[r²SCAN] montebrasite (AlHLiO5P), Pb_Al (site 1 of 2), 1 of 4 replaced: computed widest gap in the density of states around EF = 3.896 eV, computed highest occupied to lowest unoccupied eigenvalue gap = 0.320 eV
[r2SCANh] AgLa3O6 (space group P2/m), Ra_La (6-fold site), 1 of 12 replaced (remark: doubtful: the cell isn't fully relaxed): computed widest gap in the density of states around EF = 1.677 eV, computed highest occupied to lowest unoccupied eigenvalue gap = 0.457 eV, total spin magnetic moment of the cell = 1 μ_B, largest on-site spin moment = 0.220 μ_B